1. Sr2MgMn2P2O2 (No. 164): r²SCAN largest site-resolved magnetic moment 3.88 Bohr magnetons, spontaneous magnetization 0.00 T, E(lowest non-FM order) − E(FM) -173 meV per magnetic atom
2. Bi2Fe2O5 (P-1): r2SCAN+U+rVV10 largest site-resolved magnetic moment 3.90 Bohr magnetons, spontaneous magnetization 0.00 T, absolute spin polarisation at the Fermi level 0.00 %, E(lowest non-FM order) − E(FM) -142 meV per magnetic atom
3. NaTi3RuV2O14 (No. 8): r2SCAN+U (remark: the magnetic order is undecided) largest site-resolved magnetic moment 1.14 Bohr magnetons, spontaneous magnetization 0.00 T
4. Ca3MoO5 (No. 14): r²SCAN largest site-resolved magnetic moment 0.99 Bohr magnetons, spontaneous magnetization 0.00 T, E(lowest non-FM order) − E(FM) -5 meV per magnetic atom
5. Cd2CoO4 (No. 227): r2SCAN+U largest site-resolved magnetic moment 3.00 Bohr magnetons, spontaneous magnetization 0.00 T, E(lowest non-FM order) − E(FM) -88 meV per magnetic atom
6. Cu2TiO4 (No. 12): r2SCAN+U largest site-resolved magnetic moment 0.65 Bohr magnetons, spontaneous magnetization 0.00 T, E(lowest non-FM order) − E(FM) -107.7 meV per magnetic atom
7. Pb2Tc3O8 (P2/m): HSE06 largest site-resolved magnetic moment 1.58 Bohr magnetons, spontaneous magnetization 0.00 T
8. Y9C (No. 166): r²SCAN (remark: the magnetic order is undecided) largest site-resolved magnetic moment 0.42 Bohr magnetons, spontaneous magnetization 0.13 T, absolute spin polarisation at the Fermi level 13 %, E(lowest non-FM order) − E(FM) -1 meV per magnetic atom